First-principles data

With r2SCAN, we obtain for the (010) facet of ordered NbAs₀.₅P₀.₅ in Imm2 (5.1-Å-thick slab) a DOS near EF (about ±0.2 eV) of 0.822 states/eV per atom.
With LDA, we obtain for the (100) surface of CaCo2SiP in I4mm (7.6 Å film) a DOS near EF (about ±0.2 eV) of 0.771 states/eV per atom.
Calculations on the (110) facet of intermetallic NbIr₈ in I4/mmm (11.6-Å-thick slab) with HISS yield a DOS near EF (about ±0.2 eV) of 0.742 states/eV per atom.
Calculations on intermetallic ScRhCoIn in F-43m with PBEsol yield a DOS near EF (about ±0.2 eV) of 0.311 states/eV per atom, a mean Fermi velocity ⟨vF⟩ of 3.582 10⁵ m/s, a Hill-averaged shear modulus GH of 75.15 GPa, a Hill-averaged Young's modulus of 194.7 GPa, a stiffness matrix element C11 of 237.8 GPa and a stiffness matrix element C12 of 119.2 GPa.
Calculations on intermetallic Ti₂FeIr in Fm-3m with PBEsol yield a DOS near EF (about ±0.2 eV) of 0.659 states/eV per atom, a mean Fermi velocity ⟨vF⟩ of 3.671 10⁵ m/s, a spin polarization near the Fermi level of 55.77 % and a largest on-site spin moment of 1.141 μ_B.
Calculations on the (001) facet of intermetallic PtCu in I4₁/amd (15.2-Å-thick slab) with HSE06 yield a DOS near EF (about ±0.2 eV) of 0.616 states/eV per atom.
Calculations on the (110) facet of intermetallic Hf₂MoPd in Fm-3m (11.5-Å-thick slab) with LDA yield a DOS near EF (about ±0.2 eV) of 0.751 states/eV per atom.
Calculations on the (110) facet of intermetallic ZrAu in P4/mmm (10.7-Å-thick slab) with rSCAN yield a DOS near EF (about ±0.2 eV) of 1.173 states/eV per atom.
With HISS, we obtain for the (10-10) facet of ordered W₀.₆₂₅Mo₀.₃₇₅ in R32 (6.1-Å-thick slab) a DOS near EF (about ±0.2 eV) of 0.667 states/eV per atom.
With r2SCAN, we obtain for a (11-20) film of intermetallic FePt₂Au (≈8 Å thick, Au → Ag substitution at the outermost Au sites) a DOS near EF (about ±0.2 eV) of 0.592 states/eV per atom, a spin polarization near the Fermi level of -52.59 % and a largest on-site spin moment of 3.386 μ_B.
Calculations on the (100) facet of IrLaSbO in P4/nmm (6.3-Å-thick slab) with HSE06 yield a DOS near EF (about ±0.2 eV) of 0.370 states/eV per atom.
With HSE06, we obtain for intermetallic Pd₃Ni₇ in C2/m (remark: doubtful: the cells may be in different spin or electronic states, so their differences needn't come from the stated change) a DOS near EF (about ±0.2 eV) of 0.273 states/eV per atom, a spin polarization near the Fermi level of -29.16 % and a largest on-site spin moment of 1.016 μ_B.